Task: estimate the DFT-r2SCAN result for an O atom (bonded to 1 In and 3 Zn at 1.90 to 2.26 Å) in InGaZnO₄ (amorphous) (defect-free, melt-quenched sample 3) (remark: such values missed their lab check; a learned potential made the glass).
Answer: ¹⁷O QCC (C_Q) 2.55 MHz and EFG tensor asymmetry 0.75